First-principles data

r2SCAN+rVV10 predicts that one Ar atom in low-density SiO2 glass (at one cell's bottleneck, in a ring of 9 Si and 9 O atoms, centred 2.61 Å from the nearest atom of the undisturbed glass, closest contact Ar to O 2.83 Å) (remark: not checked against measurements; the glass is a bond-switching model) has a permeation barrier (highest point on the lowest-barrier path through the glass, relative to the free gas) of 0.08 eV, a diffusion energy barrier ΔE_diff (top of the easiest pathway through the glass, with the lowest-energy site as zero) of 0.30 eV and a zero-point vibrational energy correction to the permeation barrier height of 0.01 eV.

rev-vdW-DF2 on r2SCAN+rVV10 geometries gives one Xe atom in glassy Si4O5N2 (remark: not checked against measurements; a learned potential made the glass) a median permeation barrier over 5 cells (highest point on the lowest-barrier path through the glass, relative to the free gas) of 4.33 eV and a median of ETS − E_min for diffusion over 5 cells (TS: highest point of the easiest path through the glass, min: lowest-energy site) of 4.44 eV.

rev-vdW-DF2 on r2SCAN+rVV10 geometries gives one H2O molecule in amorphous SiO2 with one OH group per six Si atoms (Si36O75H6 model) (at one cell's bottleneck, in a ring of 7 Si and 7 O atoms, centred 2.25 Å from the nearest atom of the undisturbed glass, closest contact H to O 1.62 Å) (remark: not checked against measurements; the glass is a bond-switching model; a lower path may be missing) a permeation barrier (highest point on the lowest-barrier path through the glass, relative to the free gas) of 0.41 eV and a diffusion energy barrier ΔE_diff (top of the easiest pathway through the glass, with the lowest-energy site as zero) of 1.23 eV.

r2SCAN+rVV10 predicts that one NO molecule in SiN:H (amorphous, H content 20 at.%, model Si44N62H26) (at one cell's bottleneck, centred 1.8 Å from the nearest atom of the undisturbed glass, closest contact O to H 2.03 Å) (remark: not checked against measurements; the glass is a bond-switching model; bonds of the glass change; the search can miss sites where the gas takes an electron or reacts; for the intact gas, which may also react with the glass; the gas reacts beyond the saddle) has a permeation barrier (highest point on the lowest-barrier path through the glass, relative to the free gas) of 1.83 eV, a diffusion energy barrier ΔE_diff (top of the easiest pathway through the glass, with the lowest-energy site as zero) of 1.75 eV and a zero-point vibrational energy correction to the permeation barrier height of 0.06 eV.

r2SCAN+rVV10 gives one H2 molecule in glassy HfSiO4 (at one cell's bottleneck, in a ring of 3 Hf, 4 Si and 7 O atoms, centred 1.95 Å from the nearest atom of the undisturbed glass, closest contact H to O 2.09 Å) (remark: not checked against measurements; a learned potential made the glass) a permeation barrier (highest point on the lowest-barrier path through the glass, relative to the free gas) of 0.73 eV, a diffusion energy barrier ΔE_diff (top of the easiest pathway through the glass, with the lowest-energy site as zero) of 1.02 eV and a zero-point vibrational energy correction to the permeation barrier height of 0.14 eV.

r2SCAN on r2SCAN+rVV10 geometries gives one NO molecule in hydrogenated amorphous silicon carbide (SiC:H) with 42% H (modelled as Si40C44H60) (at one cell's bottleneck, in a ring of 9 Si and 9 C atoms, centred 1.74 Å from the nearest atom of the undisturbed glass, closest contact O to H 1.89 Å) (remark: not checked against measurements; the glass is a bond-switching model; the search can miss sites where the gas takes an electron or reacts; for the intact gas, which may also react with the glass; the gas is partly an ion, which semilocal DFT favours; the barrier is only a lower bound for its path; a lower path may be missing) a permeation barrier (highest point on the lowest-barrier path through the glass, relative to the free gas) of 1.54 eV and a diffusion energy barrier ΔE_diff (top of the easiest pathway through the glass, with the lowest-energy site as zero) of 1.51 eV.

r2SCAN+rVV10 predicts that one HF molecule in amorphous sp²-BN (at one cell's bottleneck, in a ring of 9 B and 9 N atoms, centred 2.15 Å from the nearest atom of the undisturbed glass, closest contact H to N 1.45 Å) (remark: not checked against measurements; the glass is a bond-switching model; for the intact gas, which may also react with the glass) has a permeation barrier (highest point on the lowest-barrier path through the glass, relative to the free gas) of 0.06 eV, a diffusion energy barrier ΔE_diff (top of the easiest pathway through the glass, with the lowest-energy site as zero) of 0.72 eV and a zero-point vibrational energy correction to the permeation barrier height of 0.07 eV.

r2SCAN on r2SCAN+rVV10 geometries predicts that one He atom in a-SiBCN containing 8 at.% H (Si28B24N54C8H10 cell) (at one cell's bottleneck, in a ring of 4 Si, 5 B and 9 N atoms, centred 1.82 Å from the nearest atom of the undisturbed glass, closest contact He to H 1.91 Å) (remark: not checked against measurements; the glass is a bond-switching model) has a permeation barrier (highest point on the lowest-barrier path through the glass, relative to the free gas) of 0.15 eV and a diffusion energy barrier ΔE_diff (top of the easiest pathway through the glass, with the lowest-energy site as zero) of 0.15 eV.